Q: What does RPBE//rev-vdW-DF2 give for the reaction H2O* + O* → 2 OH* on Si-terminated C49-TiSi2(021) (axes a < c < b)?
A: The activation energy E$_a$ (reference: reactants adsorbed separately) is 0.19 eV.

Q: What does r²SCAN+rVV10//rev-vdW-DF2 give for the reaction MoH2Cp2* + O* → MoH2(cyclo[CCHCHCHCH])(Cp)* + OH* on Mo(110) (remark: the same calculation in rev-vdW-DF2 missed its lab check; a lower minimum lies just before the saddle; the top lies below the separated reactants or products)?
A: The activation energy E$_a$ (reference: reactants adsorbed separately) is -0.10 eV.